Calculations on H-decorated O vacancy near the interface of amorphous SiO2 on amorphous InGaZnO4 (interface model 2) (distance from interface 1 into the amorphous InGaZnO4: 6.6 Å) with r²SCAN (remark: one site in one model; a nearby site is lower; a lower state of another sort isn't counted; a lower structure may be missing; the passivant doesn't stay bonded at the defect; not checked against measurements) yield a binding energy of H relative to a free H atom (positive if bound), charge state +2 before and after binding of 3.11 eV. Calculations on O-site N with added H close to the a-HfO2/a-InGaZn4O7 interface (distance from interface 1 into the amorphous InGaZn4O7: 2.7 Å) with HSE06 (remark: one site in one model; includes a wider rearrangement of the stack; the passivant doesn't stay bonded at the defect; not checked against measurements) yield an E_bind of H (isolated-atom reference, positive = stable against loss of the atom), EF at the amorphous InGaZn4O7 VBM of 5.43 eV and a H binding energy with EF at midgap of a-InGaZn4O7 (free-atom reference, positive = bound) of 4.20 eV. With HISS, we obtain for O-site N with added H close to the a-HfO2/a-In3GaZn2O8 interface (distance from interface 1 into the amorphous In3GaZn2O8: 6.4 Å) (remark: one site in one model; includes a wider rearrangement of the stack; the passivant doesn't stay bonded at the defect; not checked against measurements) a binding energy of H relative to a free H atom (positive if bound), charge state +3 before and after binding of 4.10 eV, a binding energy of H relative to a free H atom (positive if bound), charge state +1 before and after binding of 3.79 eV, an E_bind of H (isolated-atom reference, positive = stable against loss of the atom), EF at the amorphous In3GaZn2O8 VBM of 6.04 eV and a H binding energy with EF at midgap of a-In3GaZn2O8 (free-atom reference, positive = bound) of 4.43 eV. With HSE06+D3(BJ), we obtain for an O dangling bond (backed by three Hf) with added H near the interface of amorphous HfO2 on monolayer MoS2 (distance from interface 1 into the amorphous HfO2: 2.0 Å) (remark: one site in one model; the carrier is trapped on other atoms nearby; a lower structure may be missing; not checked against measurements) a binding energy of H relative to a free H atom (positive if bound), charge state 0 before and after binding of 4.75 eV and a binding energy (positive if bound) relative to a free H atom (Fermi level at the VBM of monolayer MoS2) of 4.75 eV. Calculations on a Ga dangling bond (backed by three N) with added H near the interface of Al2O3 on Al0.25Ga0.75N(0001) (0.8 Å deep in Al0.25Ga0.75N, interface 1, Ga-face (0001) Al0.25Ga0.75N/Al2O3) with HISS (remark: one site in one model; a lower structure may be missing; not checked against measurements) yield a binding energy of H relative to a free H atom (positive if bound), charge state 0 before and after binding of 3.36 eV, an Eb vs. free H atom (EF = Ev + Eg/2 in Al0.25Ga0.75N, > 0 if bound) of 2.17 eV and a binding energy with respect to free atomic hydrogen for a Fermi level at the Al0.25Ga0.75N conduction-band edge (positive means favourable) of 2.75 eV. With HISS, we obtain for an N dangling bond (backed by three Ga) with added H near the interface of Al2O3 on GaN(0001) (1.2 Å deep in GaN, interface 2, N-face (000-1) GaN/Al2O3) (remark: one site in one model; a lower structure may be missing; not checked against measurements) a binding energy of H relative to a free H atom (positive if bound), charge state 0 before and after binding of 4.82 eV, a binding energy with respect to free atomic hydrogen (positive if favorable) for a Fermi level at the GaN valence band edge of 4.82 eV, an Eb vs. free H atom (EF = Ev + Eg/2 in GaN, > 0 if bound) of 4.51 eV and a binding energy with respect to free atomic hydrogen for a Fermi level at the GaN conduction-band edge (positive means favourable) of 2.48 eV. With HSE06, we obtain for an As dangling bond (backed by one As, one Ga and one In) with added H near the interface of Al2O3 on As-terminated In0.5Ga0.5As(001) (in In0.5Ga0.5As, 1.3 Å from the lower As-terminated In0.5Ga0.5As(001)/Al2O3 interface (no. 2)) (remark: one site in one model; a lower structure may be missing; not checked against measurements) a binding energy of H relative to a free H atom (positive if bound), charge state 0 before and after binding of 2.97 eV, a binding energy with respect to free atomic hydrogen (positive if favorable) for a Fermi level at the In0.5Ga0.5As valence band edge of 2.80 eV, an Eb vs. free H atom (EF = Ev + Eg/2 in In0.5Ga0.5As, > 0 if bound) of 2.54 eV and a binding energy with respect to free atomic hydrogen for a Fermi level at the In0.5Ga0.5As conduction-band edge (positive means favourable) of 2.28 eV. Calculations on an O dangling bond (backed by one Hf) with added H near the interface of amorphous HfO2 on monolayer WSe2 (distance from interface 1 into the amorphous HfO2: 1.3 Å) with HISS (remark: one site in one model; a lower structure may be missing; not checked against measurements) yield a binding energy of H relative to a free H atom (positive if bound), charge state 0 before and after binding of 5.37 eV, a binding energy (positive if bound) relative to a free H atom (Fermi level at the VBM of monolayer WSe2) of 5.08 eV, a binding energy (positive if bound) relative to a free H atom (Fermi level at mid-gap of monolayer WSe2) of 4.64 eV and a binding energy (positive if bound) relative to a free H atom (Fermi level at the CBM of monolayer WSe2) of 3.74 eV.